DFT results

Compound	Symmetry	Functional	Average DOS within approximately ±0.4 eV of the Fermi level [states/eV per atom]
VB$_{2}$ (vanadium diboride)	P6$_{3}$/mmc	DFT-LDA	0.226